Calculated properties

MACE-MPA-0+D3(BJ) (machine-learned potential) gives Ba2TiZrO6 (P4/mmm) a formation enthalpy of -3.4 eV atom⁻¹. r2SCAN meta-GGA predicts that PbZnSeTe (Fmmm) has a calculated bandgap of 0.0 eV.